Calculated properties

Crystal & Symmetry & System & Method & Remark & Result \\
\hline
HfZrO4 & Pc & Sr on Hf's site next to a vacancy of O, an ordered alloy, in its lowest form at each charge & DD-r2SCAN & the supercell may bias an open shell's anisotropy; not checked against measurements & sensitivity of the defect formation energy to biaxial tensile strain in the (001) plane, charge state -1, electron chemical potential at the VBM -153 meV/%; strain derivative of the defect formation energy under uniaxial tension along [100], charge state -1, Fermi level at the VBM -35 meV/% \\
monoclinic ZrO$_{2}$ & P2$_{1}$/c, no. 14 & Si$_\text{Zr}$-Y$_\text{Zr}$ complex, charge -1, C1 symmetry, atom: the defect's Si, with 4 O as neighbours & r2SCAN & - & Einstein wavenumber ν̃_E in the stiffest direction with the remaining atoms held fixed 673 1/cm; single-atom vibrational frequency along the axis of intermediate stiffness with all other atoms frozen 632 1/cm; Einstein-oscillator wavenumber ν̃_E for one atom vibrating along its axis of smallest force constant in an otherwise rigid lattice 528 1/cm \\
Y-V co-doped Pbcn HfO$_{2}$ (3.12 cat.% Y, 3.12 cat.% V) & - & zero stress, one Hf$_{30}$YVO$_{64}$ special quasirandom structure (SQS) & PBEsol & not checked against measurements & shortest axis of the pseudocubic unit cell 4.907 angstrom; intermediate pseudocubic lattice parameter 5.190 angstrom; longest pseudocubic lattice parameter 5.710 angstrom \\
monoclinic Ga$_{2}$O$_{3}$ & - & Co$_\text{Ga}$ center, Ga site type: 6 × O at mean 2.00 Å, spin polarization 2 μB at q = 0 and 3 μB at q = -1, metastable minimum used for q = 0 & HISS + one-dimensional multiphonon theory with HSE06 coupling & a lower electronic state was found; other routes probably dominate; depends on where the coupling is taken; such values missed their lab check badly, and real capture can be far faster & electron-capture cross section of the 0 charge state at 300 K, direct multiphonon process 2.2e-21 cm² \\
the reaction Cu(hfac)2(g) + 14 (CH3)2NNH2(g) → Cu(s) + 14 CH3NCH2(g) + 6 HCN(g) + 4 CO(g) + 13 H2(g) + 4 N2(g) + 12 HF(g) & - & hfac: hexafluoroacetylacetonate & rev-vdW-DF2 & this method missed its lab check, putting depositions too far uphill & electronic energy of reaction 12.47 eV; thermodynamic driving force as ΔG of reaction at 200 °C, each gas at 1 bar -20.06 eV; thermodynamic driving force as ΔG of reaction at 300 °C, each gas at 1 bar -25.72 eV; thermodynamic driving force as ΔG of reaction at 400 °C, each gas at 1 bar -31.44 eV \\
otherwise bare GaSb(110) & - & reaction Cl* + H* → HCl(g) (recombinative desorption) at two bonded surface atoms (Ga-Cl and Sb-H), periodic surface cell, 1.58 nm² & HSE06-D3(BJ)//r2SCAN+rVV10 & r2SCAN+rVV10 missed its lab check on barriers & activation energy 1.37 eV; barrier for the back reaction of the adsorbed products 0.52 eV \\
theta-Al$_{2}$O$_{3}$ & - & Mg$_\text{Al}$-Mg$_\text{Al}$ complex, S = 3/2 center of charge +1 and roughly C1 symmetry, on one Al site coordinated by 4 O at 1.77 Å on average and another by 6 O at 1.93 Å on average & PBEsol on HSE06 geometries & - & integrated spin density summed over all Al sites -0.03 electrons; integrated spin density summed over all Mg sites -0.01 electrons; integrated spin density summed over all O sites 3.04 electrons \\
β-Si$_{3}$N$_{4}$(0001) (NH$_{2}$: 6.0 nm⁻², NH: 6.0 nm⁻²) & - & band of the antisymmetric N-H stretch of weakly hydrogen-bonded NH2 bonded to Hf and Si (one mode per cell) at the reacting site before the step N-HfCl2(NH2)* + NH3 → N-HfCl(NH2)2* + HCl (earlier: HfCl4 binds at N-H and loses Cl as HCl, then NH3 replaces the grafted group's Cl with NH2, releasing HCl), supercell cross-section 1.5 nm² & r2SCAN+rVV10 & such values missed their lab check in r2SCAN+rVV10; rough for a hydrogen-bonded group & fundamental frequency in the Morse oscillator model 3423 1/cm \\
the gas-phase ion-pair formation e⁻ + CrO2H(NMe2) → CrO2(NMe2)⁺ + H⁻ + e⁻ & - & - & PBE0-D3(BJ)//ωB97X-D3(BJ) & not checked against measurements; the double hybrid and the other functionals disagree & thermochemical onset at 0 K 10.35 eV \\
O vacancy near the interface of amorphous HfO$_{2}$ on single-layer WS$_{2}$ & - & site in the amorphous HfO$_{2}$ film, 6.1 Å off interface 2, CN = 3 (Hf) & HSE06+D3(BJ) & one site in one model; one charge is only metastable; this method missed its lab check & defect level (+1/0) above the valence band edge of monolayer WS$_{2}$ 2.63 eV; (+1/0) charge transition level relative to the monolayer WS$_{2}$ CBM, measured downward -0.56 eV; (+1/0) charge transition level above the a-HfO$_{2}$ VBM 3.93 eV; CTL (+1/0) depth below the a-HfO$_{2}$ CBM 1.62 eV \\
tetragonal rutile SnO$_{2}$ & - & Pd$_\text{Sn}$ center, total magnetization (μB): 1 for q = +1, 0 for q = 0 & HISS + one-dimensional multiphonon theory with HSE06 coupling & other routes probably dominate; depends on where the coupling is taken; such values missed their lab check badly, and real capture can be far faster & hole capture cross section by direct multiphonon emission at 300 K for the defect in charge state 0 1.7e-17 cm² \\
cyclo[CH(CH$_{3}$)CH$_{2}$CH$_{2}$CH$_{2}$CH$_{2}$] adsorbed on Al-terminated D0₂₃-ZrAl$_{3}$(110) & - & - & detailed balance with unit sticking on r2SCAN+rVV10//rev-vdW-DF2 & the same calculation in rev-vdW-DF2 missed its lab check on binding energies & log10 k$_{des}$ (s⁻¹) at 200 °C 11.6; log10 k$_{des}$ (s⁻¹) at 300 °C 12.3; log10 k$_{des}$ (s⁻¹) at 400 °C 12.8 \\
the reaction N2O* → NO* + N* on Ir(111) precovered with 1.9 (EtCp) per nm² & - & 1.61 nm² cell & harmonic transition-state theory on RPBE//rev-vdW-DF2 & the reactant is unbound in this method, so this means little & log₁₀ of the forward rate constant k$_{f}$ (s⁻¹) at 200 °C 6.0; log₁₀ of the forward rate constant k$_{f}$ (s⁻¹) at 300 °C 7.3; log₁₀ of the forward rate constant k$_{f}$ (s⁻¹) at 400 °C 8.2 \\
alpha-quartz SiO2 & P3221 & Hg on Si's site, charge -1, spin 1/2, about C2 symmetry, nucleus: Si with 4 O at 1.58 to 1.64 Å, 3.38 Å from the atom with the most spin, mean of 2 alike & HSE06 & - & site spin magnetisation (Voronoi-cell integration) 0.002 electrons; s contribution to the site's PAW-sphere spin magnetisation -0.001 electrons; atomic d spin population ρ$_{d}$ (PAW sphere) 0.003 electrons \\
non-crystalline In–Ga–Zn oxide with [In]:[Ga]:[Zn] = 4:1:1 & - & O atom (bonded to 1 In, 1 Ga and 1 Zn; 3.97 Å from the defect) at interstitial H (charge -1; as H on metal; nearest metals In at 1.9 Å, In at 2.0 Å, In at 2.7 Å, In at 2.9 Å and In at 3.5 Å) & HSE06 on r2SCAN geometries & such values missed their lab check; a learned potential made the glass; usually not the lowest form at this charge & ¹⁷O quadrupole coupling C_Q (eQV_zz/h) 4.34 MHz \\
gallium arsenide (GaAs) & - & S$_\text{As}$-H$_\text{i}$ complex, charge +1, spin 1/2, about C3v symmetry, nucleus: Ga with 4 As at 2.44 to 2.45 Å, 5.86 Å from the atom with the most spin, mean of 3 alike & HSE06 & this charge is never the stable one; the isotropic part lacks core polarization & ⁶⁹Ga principal hyperfine coupling constant (smallest in magnitude) 17.3 MHz; intermediate-magnitude principal value of the ⁶⁹Ga hyperfine tensor 17.3 MHz; ⁶⁹Ga principal hyperfine coupling constant (largest in magnitude) 21.2 MHz \\